When hafnium-site magnesium adjacent to hafnium-site tantalum in ferroelectric orthorhombic HfO2 (charge -2, spin 1/2, about C1 symmetry, nucleus: O with 3 Hf at 2.11 to 2.20 Å and 1 Ta at 2.24 Å, 2.24 Å from the atom with the most spin) is calculated with r2SCAN on HSE06 geometries (remark: the electron may be partly the host's own; in a test radical the isotropic part was over 25% off the all-electron value), the ¹⁷O hyperfine coupling (Axx + Ayy + Azz)/3 is -4.28 MHz and the anisotropic ¹⁷O hyperfine coupling constant b (A∥ = a + 2b) is -3.95 MHz.
When a RuAl/Hf0.5Zr0.5O2/RuAl capacitor (polar Pca2_1 (001) film, (110) electrodes, short-circuited) (8 cation planes thick, ordered alloy, CsCl-type RuAl strained to fit the film, abrupt single-domain model, polarization counted from cubic fluorite, with 1/2 O removed for each outermost cation at its top interface, polarized toward the top interface) is calculated with r2SCAN+rVV10 (remark: not checked against measurements; includes any change in the interface's reconstruction), the energy relative to the stoichiometric interface (O2 reference at 0 K, uncorrected) is 4.14 eV per O removed.
When palladium diffusing by the vacancy mechanism in cubic RuSi (Pm-3m) (Si-site species + V_Si pair, chemical-potential range cut off by elemental precipitation or spontaneous vacancies, stability against other compounds not imposed) is calculated with RPBE on r2SCAN geometries (remark: the same calculation in r2SCAN missed its lab check; may not be converged with the cell's size; diffusion in real samples may be far faster), the Ru-rich activation energy for diffusion via equilibrium vacancies is 2.88 eV and the Si-rich activation energy for diffusion via equilibrium vacancies is 3.35 eV.
We ran r2SCAN on r2SCAN+rVV10 geometries on a surface Rh atom (bonded to 9 Rh, and to Br of the adsorbate; level with the adsorbate-free surface's top heavy atom; one of 4 alike) beside intact adsorbed TiBr4 on clean Rh(111) (surface coverage 1.01 nm⁻²) (remark: partly dissociated, with a bond stretched by over 18%) and found that its Rh Bader charge (ground state) is 0.02 e, its Bader charge of Rh with the core hole (hole charge included) is -0.09 e and its spread of initial-state Rh 3d5/2 binding-energy shifts over like sites (maximum minus minimum) is 0.06 eV.
We ran HISS on oxygen-site nitrogen adjacent to an oxygen-site vacancy in bixbyite In2O3 (total magnetization (μB): 1 for q = +2, 0 for q = +1, metastable minimum for q = +1) (remark: one charge is never the lowest (negative U); the host also self-traps holes; such values missed their lab check) and found that its vertical optical emission energy, defect to valence band, charge +1 before capture is 0.68 eV and its E_opt (vertical), hole photoionization to the valence band from charge +2 is 3.02 eV.
When decohesion at a (01-12) layer of interstitial hydrogen atoms in rhombohedral LiTaO3 (R3c) (LiNbO3 type, 7.12 H nm⁻² or 2 per 2D primitive cell, neutral, cut at 1.03 Å plane spacing, Li/O terminations) is calculated with DFT (r2SCAN) (remark: not checked against measurements; may depend on the slab's thickness), the change in the work of rigid separation from the pure host value, per hydrogen atom is -0.91 eV.
We ran hybrid DFT (HSE06) on nitrogen-site arsenic adjacent to a nitrogen-site vacancy in wurtzite GaN (total magnetization (μB): 0 for q = +1, 1 for q = 0, metastable minimum for q = +1) (remark: such values missed their lab check) and found that its emission FWHM at 0 K for hole capture in charge state 0 is 0.39 eV.
We ran RPBE ΔSCF on r2SCAN+rVV10 geometries on a C atom (bonded to 3 H and N; one of 6 alike) of intact adsorbed As(NMe2)3 on clean Cu(111) (surface coverage 1.14 nm⁻²) (remark: its lab check passed, but had no case like this; the hole is probably overscreened in this small cell) and found that its C 1s core-level binding energy relative to EF (calibrated against one experimental peak) is 285.76 eV.
We ran r2SCAN+rVV10 on rev-vdW-DF2 geometries on an ordered monolayer of the sulfonic acid C10H5F17O3S (R-SO3H → RSO3* + ½ H2, R = 1H,1H,2H,2H-perfluorodecyl) on bare Ag(111) (2.78 molecules per nm², 1 per cell) (remark: not checked against measurements) and found that its per-molecule reaction energy ΔEr (from the uncoated surface and gaseous reactant, ΔEr < 0 favorable) is -1.97 eV and its bare-surface work function Φ0 is 4.53 eV.
When nitrogen-site oxygen in 2H-AlN (total magnetic moment 0 μB for q = +1 and 1 μB for q = 0) is calculated with DD-r2SCAN (remark: one charge is never the lowest (negative U); from an extrapolated curve; such values missed their lab check), the ΔE_rel at q = 0, initial geometry q = +1 is 1.41 eV and the Huang–Rhys factor S for relaxation in charge state 0 from the geometry of charge state +1 is 24.
We ran HSE06 on r2SCAN geometries on a Zn atom (bonded to 4 O; 3.11 Å from the defect) at interstitial H (charge +1; as a hydroxyl; nearest metals Zn at 2.3 Å, Ga at 2.4 Å, Zn at 2.5 Å, Ga at 2.6 Å and Zn at 3.1 Å) in non-crystalline In–Ga–Zn oxide with [In]:[Ga]:[Zn] = 1:1:4 (remark: such values missed their lab check; a learned potential made the glass; includes a lasting rearrangement of the glass; the sign means little, as η is near 1) and found that its ⁶⁷Zn quadrupolar coupling constant C_Q is 6.4 MHz.
When adsorbed SiH2I2 → adsorbed SiH2I + adsorbed I on Co/Si-terminated CoSi(100) bearing 0.6 iPr-dad ligands per nm² (1.56 nm² cell, iPr-dad: 1,4-diisopropyl-1,4-diazabutadiene) is calculated with r2SCAN+rVV10//rev-vdW-DF2 (remark: the same calculation in rev-vdW-DF2 missed its lab check on clean surfaces' barriers; the slab's lower magnetic state isn't used; the clean surface's value is doubtful; the clean surface's cell may differ in width), the change in apparent activation energy relative to the clean surface, both measured from the gas phase is -0.12 eV.
When aluminum-site technetium in alpha-Al2O3 (charge +2, spin 1, about C1 symmetry, nucleus: O with 1 Tc at 1.87 Å and 3 Al at 1.91 to 2.11 Å, 1.87 Å from the atom with the most spin) is calculated with DD-PBE0 on HSE06 geometries (remark: the sign means little, as η is near 1), the nuclear quadrupole coupling constant of ¹⁷O is 3.25 MHz.
When Cu(hfac)(cod) adsorbed on Al-terminated θ-CuAl2(001) precovered with 3.8 CH3 per nm² (1.83 nm² cell, cod: 1,5-cyclooctadiene, hfac: hexafluoroacetylacetonate) is calculated with rev-vdW-DF2 (remark: the surface itself rearranges; a bond is so stretched that an adsorbate may be little more than its pieces; an adsorbed state may be short-lived; it may split as it lands; the search may have missed a lower arrangement of the layer), the d_min(Cu–Al), adsorbate Cu to surface Al is 2.45 Å, the d_min(O–Al), adsorbate O to surface Al is 1.79 Å, the d_min(C–Al), adsorbate C to surface Al is 2.19 Å, the longest Cu–C bond in the adsorbed species is 2.31 Å, the d_max(C-C) within the adsorbate is 1.55 Å and the longest O–C bond in the adsorbed species is 1.43 Å.
We ran DFT (r2SCAN) on NbOI2-structured monolayer TaOCl2 (with no polar displacement, on the polar form's lattice) (remark: not checked against measurements; it has no polar well) and found that its relative energy vs. the polar state is 0.0 meV per 8-atom cell.
When the reaction O-SiH2(NEt2)* + H2O → O-SiH(NEt2)(OH)* + H2 (co-reactant's ligand exchange; following O-H* + SiH2(NEt2)2 → O-SiH2(NEt2)* + HNEt2; the grafted Si is bonded to one O of the surface) on α-cristobalite SiO2(101) with 4.9 single silanols per nm² (1.63 nm² cell) is calculated with r2SCAN+rVV10 (remark: not checked against measurements; includes a rearrangement after desorption), the energy required to desorb the gaseous product is -0.41 eV.
When the transition-state structure for F diffusing into the W(110) slab (F adlayer at 10.5 atoms nm⁻², 6 per cell, its weakest-bound atom between the most stable site no deeper than 2.15 Å and the most stable site 2.15–4.3 Å deep, other adatoms left on the surface) is calculated with rev-vdW-DF2 (remark: the saddle leads to a state with another adatom moved), the frequency ν of the softer of the two F vibrations perpendicular to the diffusion path, host held fixed is 534 1/cm and the vibrational wavenumber of F in the frozen host (upper of two modes normal to the path) is 697 1/cm.
We ran harmonic transition-state theory on RPBE//rev-vdW-DF2 on the elementary step Ir(MeNC(Me)NMe)(CO)2* → Ir(CH3NC(CH3)NCH2)(CO)2* + H* on an Si-precovered (7.4 nm⁻²) Ir(111) slab (1.61 nm² cell, Me-amd: N,N'-dimethylacetamidinate) (remark: the surface itself rearranges; may be too fast, as any rise to the separated fragments isn't counted) and found that its log10 of the forward rate constant in s⁻¹ at 200 °C is 1.9, its log10 of the forward rate constant in s⁻¹ at 300 °C is 3.9, its log10 of the forward rate constant in s⁻¹ at 400 °C is 5.2 and its log10 of the reactive uptake coefficient per gas-surface collision at T = 300 °C is -4.6.
When a substitutional nitrogen impurity adjacent to a substitutional selenium impurity in Si-I (total magnetic moment 0 μB for q = +1 and 1 μB for q = 0) is calculated with hybrid DFT (HSE06) (remark: depends on the cell's size), the mass-weighted atomic displacement between the relaxed +1 and 0 charge states is 0.50 amu^½ Å and the peak atomic displacement for the +1/0 charge-state pair is 0.03 Å.
When In2O3 (Ia-3) with I on 2.08% of the O sites (9.5×10²⁰ cm⁻³) (periodic array of neutral dopants, at the undoped r2SCAN lattice, no spin-orbit coupling) is calculated with TASK on r2SCAN geometries (remark: not checked against measurements), the doping-induced valence band edge shift (aligned at the host cores) is -0.043 eV, the spectral weight retained by the valence band edge is 91 %, the iodine character of the valence band edge is 1.8 %, the CBM shift upon doping, with host-core alignment is -0.042 eV, the CBM spectral weight is 96 % and the proportion of the CBM wavefunction residing on I is 1.3 %.
We ran r2SCAN ΔSCF on a W atom (bonded to 1 F at 2.20 Å and 7 W at 2.60 to 3.28 Å; bonded to the added F; in the electrode's outer plane that the polarization points towards) at F on O's site (2.1 Å into the orthorhombic Hf0.5Zr0.5O2 from the electrode's outer plane that the polarization points towards) in a stack of orthorhombic Hf0.5Zr0.5O2 between W(001) electrodes (remark: atoms' shifts narrowly missed their lab check; one small model of the interface) and found that its Fermi-level-referenced W 4f7/2 binding energy (calibrated with one measured line) is 30.80 eV and its W 4f core-level shift relative to the mean binding energy inside the defect-free electrode is -0.16 eV.
We ran r2SCAN+rVV10 on a lone W adatom on the Sb-alloyed Mo(110) surface, with Sb in 25% of top-layer sites (remark: this method missed its lab check on metal adatoms; a lower site may have been missed; the added element's arrangement is assumed; one such structure, met by chance) and found that its adsorption energy referenced to the free atom, for the incorporated or reconstructed state is -8.800 eV.
When a Zn atom (bonded to 4 O; 2.70 Å from the defect) at an O vacancy (charge +2; the missing O was bonded to 2 Ga and 1 Zn; nearest metals Ga at 2.0 Å, Zn at 2.1 Å, Zn at 2.7 Å, Ga at 3.2 Å and Ga at 3.2 Å) in non-crystalline In–Ga–Zn oxide with [In]:[Ga]:[Zn] = 2:3:1 is calculated with DFT (r2SCAN) (remark: not checked against measurements; a learned potential made the glass; includes a lasting rearrangement of the glass; without the cell's charged background, about 0.2 eV higher per unit of positive charge; with the core hole its sign may differ), the Zn 1s XPS binding energy shift (initial-state approximation) referenced to the mean of all Zn sites in the defect-free film is 0.01 eV and the Zn 1s BE shift (initial state only, same atom, defective minus pristine) is 0.12 eV.
We ran RPBE//rev-vdW-DF2 on the elementary step CH3OH(ad) → CH3O(ad) + H(ad) on acac-modified Ru(0001) (ligand density 2.5 nm⁻²) (1.59 nm² cell, acac: acetylacetonate) (remark: not checked against measurements) and found that its ΔE of reaction with adsorbates at infinite separation is -0.79 eV.
We ran r2SCAN+rVV10 on a shorted capacitor of polar (Pca21) Hf0.5Zr0.5O2 (001) on Ti-ended TiN(111) and under Pd(111) (8 cation planes thick, ordered alloy, rock-salt TiN and fcc Pd strained to fit the film, abrupt single-domain model, polarization counted from cubic fluorite) (remark: not checked against measurements; the top electrode is strained by up to 5.4%) and found that its difference in average electron barrier height of the two interfaces (polarization up minus down) is 1.05 eV, its Eup − E_down per unit area is -2.26 J/m² and its top-electrode voltage that equalises the energies of the two polarisation states (to first order) is 2.03 V.
We ran binary-encounter-Bethe (BEB) theory on G0W0 levels//ωB97X-D3(BJ) on gaseous GaMe2(OAc) (name: (acetato)dimethylgallium) (remark: not checked against measurements) and found that its electron energy at which the ionization cross section peaks is 82 eV.
When interstitial O (1.2 Å outside the electrode's outer plane; nearest its centre are O at 0.0 Å, W at 2.0 Å and W at 2.1 Å) in a stack of amorphous SiO2 layer between (110)-oriented tungsten electrodes with an additional 1.8 oxygen atoms per square nanometre is calculated with PBEsol on r2SCAN geometries (remark: atoms' shifts narrowly missed their lab check; one small model of the interface; the stack has a lower, rebuilt form), the defect-induced initial-state W 4f core-level shift for one atom 2.0 Å from the defect center is 0.13 eV, the defect-induced W 4f XPS binding energy shift in the initial-state approximation for the one atom of the lower-valued of 2 types located 2.1 Å from the center of the defect is 0.27 eV, the initial-state contribution to the defect-induced W 4f binding-energy shift ΔEB of an individual atom 2.1 Å from the defect center (algebraically higher of 2 distinct shifts at that distance) is 0.36 eV, the defect-induced initial-state O 1s core-level shift for one atom 2.8 Å from the defect center is -0.14 eV, the defect-induced initial-state O 1s core-level shift for one atom 2.9 Å from the defect center is -0.17 eV and the defect-induced initial-state O 1s core-level shift for one atom 3.0 Å from the defect center is -0.10 eV.
We ran HSE06 (relaxed in HSE06) on Cl on O's site in amorphous In-Zn oxide (In:Zn = 1:3) (at an O site originally bonded to Zn at 2.02 Å, In at 2.11 Å, In at 2.11 Å, In at 2.45 Å) (remark: a learned potential made the glass; not checked against measurements; one site in one model) and found that its Fermi level, counted upwards from the conduction band minimum, at which the ion takes two electrons and parts into a neutral O vacancy and a distant ion (charge +1) is 0.69 eV.
We ran ωB97M-V/SMD//B3LYP-D4 on the aqueous cleavage of the Si-N bond of Si(NH2)2(OH)-NHSiH3 (a cluster model of silicon nitride) by HF2⁻ (4 further explicit waters, etchant at 1 mol/L, an alternative to the lowest path found, associative path) (remark: this method missed its lab check; ωB97M-V's Si-N barriers are far below those from measured etch rates) and found that its Δ‡G at 25 °C (greatest increase from the reactants or any preceding local minimum) is 84.9 kJ/mol.
We ran hybrid DFT (HSE06) on a copper interstitial in stibnite Sb2S3 (Pnma) (remark: a lower state may be missing; a charge may not be stable; this method missed its lab check) and found that its highest thermodynamically stable charge state is 3 e and its lowest stable charge state is -3 e.
When the reaction Si-C + H2S → Si-SH + H-C of one molecule with one Si-C bond in a-SiC:H with 42 at.% H (modeled as Si40C44H60) (at one 1.9 Å bond picked for a low transition state, with the attacked Si bonded to 4 C, and the leaving C to 4 Si at angles of 86°, 121° and 122° to the bond, at the transition state) is calculated with r2SCAN+rVV10 (remark: the glass is a bond-switching model), the partial charge of the attacked silicon from Bader analysis is 2.66 e, the Bader charge of the leaving carbon is -2.20 e, the Bader charge of the molecule-derived S is -0.48 e and the Bader charge of the transferred hydrogen is 0.01 e.
When antipolar orthorhombic (Pbca) ZrO2 with Sr on 3.12% of the cation sites, compensating vacancies on 1.56% of the O sites and uncompensated vacancies on 3.12% of the O sites (stress-free, one quasi-random Zr31SrO61 cell) is calculated with r2SCAN+rVV10, the average Bader charge of Sr is 1.54 e, the average Bader charge of Zr is 2.61 e and the average Bader charge of O is -1.35 e.